DFT results

compound & space group & method & remark & ΔE_mix vs. P63mc PbAt2 and P63mc PbI2 [meV/atom] \\
\hline
Pb4AtI7 & Cm & HSE06 & doubtful: it includes the strain energy of another functional's geometry & 0.143 \\
PbAtI & Cm & LDA & doubtful: it includes the strain energy of another functional's geometry & 0.659 \\